| crystal | case | functional | remark | initial-state In 1s binding energy relative to the average for indium in the defect-free film [eV] | defect-induced initial-state shift in the In 1s binding energy of the same atom [eV] |
|---|---|---|---|---|---|
| reduced-density amorphous InGaZnO4 (ρ = 5.24 g cm⁻³) | In atom (bonded to 5 O; 3.71 Å from the defect) at an O vacancy holding one H (charge +1; as H on metal; the missing O was bonded to 1 Ga and 2 Zn; nearest metals Ga at 1.9 Å, Zn at 2.1 Å, Zn at 2.2 Å, Zn at 3.0 Å and Ga at 3.0 Å) | r2SCAN meta-GGA | not checked against measurements; a learned potential made the glass; includes a lasting rearrangement of the glass; without the cell's charged background, about 0.2 eV higher per unit of positive charge; with the core hole its sign may differ | 0.27 | 0.38 |